{"compound": "Ga2PSb", "space_group": "P3m1", "method": "r²SCAN", "unit-cell edge length a [angstrom]": 4.089, "cell length c [angstrom]": 13.48}
{"compound": "CuSiF6", "space_group": "P-1", "method": "r²SCAN", "unit-cell edge length a [angstrom]": 4.728, "cell parameter along the b axis [angstrom]": 4.881, "cell length c [angstrom]": 5.023}
{"compound": "CoZnO2", "space_group": "Pc", "method": "GGA-PBEsol", "unit-cell edge length a [angstrom]": 3.158, "cell parameter along the b axis [angstrom]": 5.590, "cell length c [angstrom]": 6.052}
{"compound": "cubic barium stannate", "system": "substitutional Sc impurity at the Sn site, substitution level 1/8", "method": "GGA-PBEsol", "unit-cell edge length a [angstrom]": 4.128, "average nearest-neighbor distance at the 6-coordinate dopant site [angstrom]": 2.091, "volume change per atom [%]": 0.440}
{"compound": "CaNb3O6", "space_group": "Immm", "system": "substitutional Zr impurity at the Nb site (6-fold site), substitution level 1/12", "method": "r²SCAN", "unit-cell edge length a [angstrom]": 6.696, "cell parameter along the b axis [angstrom]": 7.118, "cell length c [angstrom]": 10.28, "average nearest-neighbor distance at the 6-coordinate dopant site [angstrom]": 2.132, "volume change per atom [%]": 0.760}
{"compound": "S5Ta3", "space_group": "P1", "system": "substitutional Cl impurity at the S site (site 10 of 10), 10% Cl-doped", "method": "r²SCAN", "unit-cell edge length a [angstrom]": 5.759, "cell parameter along the b axis [angstrom]": 7.306, "cell length c [angstrom]": 7.955, "average nearest-neighbor distance at the 3-coordinate dopant site [angstrom]": 2.541, "volume change per atom [%]": 1.788}
{"compound": "BaI6SrTl2", "space_group": "R3", "system": "substitutional Te impurity at the I site (site 1 of 2), 16.7% Te-doped", "method": "r²SCAN", "unit-cell edge length a [angstrom]": 8.470, "cell length c [angstrom]": 23.04, "average nearest-neighbor distance at the 4-coordinate dopant site [angstrom]": 3.255, "volume change per atom [%]": -5.489}
{"compound": "1T-niobium diselenide", "space_group": "P-3m1", "method": "r2SCAN+rVV10", "unit-cell edge length a [angstrom]": 3.489, "cell length c [angstrom]": 6.286, "experiment": "a = 3.53, c = 6.29 Å (CdI2 type, listed with 1050 C)"}
{"compound": "CNNaO", "space_group": "R3m", "method": "GGA-PBEsol", "unit-cell edge length a [angstrom]": 3.605, "cell length c [angstrom]": 15.08, "experiment": "a = 3.576, c = 15.1 Å"}
{"compound": "magnesium orthovanadate", "space_group": "Cmce", "system": "substitutional H impurity at the O site (site 1 of 3), substitution level 1/16", "method": "r²SCAN", "unit-cell edge length a [angstrom]": 6.071, "cell parameter along the b axis [angstrom]": 11.49, "cell length c [angstrom]": 8.255, "⟨d_NN⟩ at the dopant site [angstrom]": 1.872, "volume change per atom [%]": 0.711}
{"compound": "In4GaAl2As7", "space_group": "R3m", "method": "r²SCAN", "unit-cell edge length a [angstrom]": 4.185, "cell length c [angstrom]": 72.04}
{"compound": "C8Ta5Ti3", "space_group": "C222", "method": "r²SCAN", "unit-cell edge length a [angstrom]": 6.241, "cell parameter along the b axis [angstrom]": 8.831, "cell length c [angstrom]": 6.248}
{"compound": "CoGe2Si2W", "space_group": "P4/mmm", "method": "r²SCAN", "unit-cell edge length a [angstrom]": 3.247, "cell length c [angstrom]": 7.649}
{"compound": "Nb4AsP3", "space_group": "Pm", "system": "Pb substituting for As (site 2 of 2), 1 in 4", "method": "r²SCAN", "unit-cell edge length a [angstrom]": 6.759, "cell parameter along the b axis [angstrom]": 3.409, "cell length c [angstrom]": 12.05, "average nearest-neighbor distance at the 6-coordinate dopant site [angstrom]": 2.740, "volume change per atom [%]": 1.733}
{"compound": "silicon-III", "system": "Bi at a substitutional site, 1.56% Bi-doped", "method": "r²SCAN", "unit-cell edge length a [angstrom]": 6.673, "average nearest-neighbor distance at the 4-coordinate dopant site [angstrom]": 2.682, "volume change per atom [%]": 1.068}
{"compound": "CoF6Pt", "space_group": "P-31c", "method": "r²SCAN", "unit-cell edge length a [angstrom]": 4.885, "cell length c [angstrom]": 9.177}
{"compound": "In2Al2PAs3", "space_group": "Pmm2", "method": "r²SCAN", "unit-cell edge length a [angstrom]": 4.128, "cell parameter along the b axis [angstrom]": 8.231, "cell length c [angstrom]": 5.844}
{"compound": "FeIr2", "space_group": "P-3m1", "system": "Ru substituting for Fe, 1 in 9", "method": "r²SCAN", "unit-cell edge length a [angstrom]": 2.699, "cell length c [angstrom]": 6.496, "average nearest-neighbor distance at the 12-coordinate dopant site [angstrom]": 2.655, "volume change per atom [%]": 0.364}
{"compound": "beta-BiCsS2", "method": "HSE06", "unit-cell edge length a [angstrom]": 8.128, "cell parameter along the b axis [angstrom]": 9.557, "cell length c [angstrom]": 7.443, "crystal density [g/cm^3]": 4.788, "average nearest-neighbor distance ⟨d_NN⟩ [angstrom]": 2.790, "cell angle beta (conventional cell) [°]": 103.0}
{"compound": "Hf6In2N", "space_group": "Fm-3m", "method": "r²SCAN", "unit-cell edge length a [angstrom]": 8.869, "crystal density [g/cm^3]": 12.52, "average nearest-neighbor distance ⟨d_NN⟩ [angstrom]": 2.456, "avg. distance from In to its 12 NNs [angstrom]": 3.136}
{"compound": "Cu4InSb", "space_group": "F-43m", "system": "substitutional Ge impurity at the Sb site, substitution level 1/4", "method": "r²SCAN", "unit-cell edge length a [angstrom]": 7.124, "average nearest-neighbor distance at the 16-coordinate dopant site [angstrom]": 2.948, "volume change per atom [%]": -1.329}
{"compound": "α-tantalum", "system": "Hf at a substitutional site, substitution level 1/32", "method": "r²SCAN", "unit-cell edge length a [angstrom]": 3.312, "average nearest-neighbor distance at the 8-coordinate dopant site [angstrom]": 2.917, "volume change per atom [%]": 0.568}
{"compound": "hafnium disilicide", "space_group": "C2/c", "system": "substitutional Zn impurity at the Hf site, substitution level 1/10", "method": "r²SCAN", "unit-cell edge length a [angstrom]": 3.655, "cell parameter along the b axis [angstrom]": 14.75, "cell length c [angstrom]": 3.627, "average nearest-neighbor distance at the 10-coordinate dopant site [angstrom]": 2.808, "volume change per atom [%]": 0.705}
{"compound": "willemite-II silicon nitride", "system": "substitutional S impurity at the N site, substitution level 1/16", "method": "r²SCAN", "unit-cell edge length a [angstrom]": 6.541, "average nearest-neighbor distance at the 3-coordinate dopant site [angstrom]": 2.111, "volume change per atom [%]": 4.697}